Computed values

## amorphous indium gallium zinc oxide with an atomic ratio of In:Ga:Zn = 1:3:6, O atom (bonded to 1 In, 1 Ga and 2 Zn; 3.35 Å from the defect) at an O vacancy with one H 2.4 Å away (charge -1; as H on metal; the missing O was bonded to 2 In, 1 Ga and 1 Zn; the metals nearest to the vacant site are In at 1.7 Å, Ga at 1.9 Å, Zn at 2.3 Å, In at 2.6 Å and Zn at 3.4 Å)
HSE06 on r2SCAN geometries results
remark: such values missed their lab check; a learned potential made the glass; it may ionize in a larger cell; metals trap two of the electrons, and in HSE06 such forms are almost never as stable as charge +1; the sign means little, as η is near 1
¹⁷O C_Q: -1.96 MHz